Computed values

HSE06 hybrid DFT gives the magnesium-sulfur pair (MgC–SC) in diamond (carbon) a net spin moment (charge +1) of 1 μB, a net spin moment (charge 0) of 0 μB and a net spin moment (charge -2) of 0 μB.
HSE06 hybrid DFT gives S on O's site next to interstitial N in monoclinic HfO2 (P21/c) (remark: S_O–N_i(-1) can rearrange into a lower defect; S_O–N_i can rearrange into a lower defect; a level of S_O–N_i may be missing) a net spin moment (charge -1) of 0 μB.
HSE06 hybrid DFT predicts that the lithium-tin pair (LiGa–SnGa) in monoclinic gallium oxide (remark: another spin is within 0.1 eV) has a net spin moment (charge +2) of 3 μB.
HSE06 hybrid DFT predicts that the aluminum-magnesium pair (AlZn–MgZn) in IGZO (P2/m) (chemically ordered alloy) has a net spin moment (charge +1) of 0 μB.